At the RPBE//rev-vdW-DF2 level, CH₃N(C)CH₂C(CH₃)O adsorbed on the Ni(111) surface (remark: the same calculation in rev-vdW-DF2 missed its lab check) shows an energy of formation from CH₄(g), NH₃(g), H₂O(g) and H₂(g) of 7.42 eV.